Fe₃Zn in Immm / WC / magnetic moment: 1.63 μB/atom
PdFe8Pt in Cmmm / HLE17 / magnetic moment: 2.25 μB/atom
Mn₄Fe₂GeSi in P4̄m2 / PBEsol+SOC (remark: doubtful) / magnetic moment: 0.51 μB/atom
Mn₂Pd₄InSn in R3̄m, AFM stacking of FM (101̄0) layers / BEEF-vdW / magnetic moment: 0.00 μB/atom
Fe2Pd8Pt in C2/m / TM / magnetic moment: 0.86 μB/atom
SrLa₂RuO₆ in R3̄ / r²SCAN / magnetic moment: 0.20 μB/atom
MoMnOsZn in F-43m / PBEsol+SOC / magnetic moment: 0.22 μB/atom
CsNpAgS₃ in Cmcm / GGA-PBEsol / magnetic moment: 0.50 μB/atom
paramontroseite vanadium(IV) oxide in Pnma / HSE06 / magnetic moment: 0.33 μB/atom
CrWPt₆ in P6̄m2 / LDA / magnetic moment: 0.34 μB/atom
AgCo₄Ni₃ in P3m1, -2.25% (0001) biaxial strain / HSE06 (remark: doubtful: the run may have ended in a false, metastable or unconverged electronic or spin state) / magnetic moment: 1.30 μB/atom
calcite-type iron(III) borate / r²SCAN / magnetic moment: 0.00 μB/atom
W₂MnPtNi₂ in P4mm / HLE17 (remark: not the ground state) / magnetic moment: 0.67 μB/atom
Co₂Pt₇ in P3̄1m / LDA / magnetic moment: 0.64 μB/atom
RbFeO₆I in P312, at p = 10 GPa / HLE17 / magnetic moment: 0.22 μB/atom
Co5AlCu in I4mm / EV93 / magnetic moment: 1.01 μB/atom